Calculated properties

crystal  case  theory  remark  length of the Ge–Cl bond [angstrom]  Ge-Ge bond length (min) [angstrom]  longest Ge–Ge bond length [angstrom]  bond length between surface Ge and adsorbate O [angstrom]
Cl/Ge(100)-(2×1) (1 ML, one Cl per dimer atom)  surface Ge atom (bonded to Cl and 2 Ge, and to O of the adsorbate; 1.7 Å below the adsorbate-free surface's top heavy atom) beside reacted RuO4 (inserted into a surface bond), coverage 0.78 per nm²  r²SCAN+rVV10  other products may be lower  2.14  2.46  2.52  1.84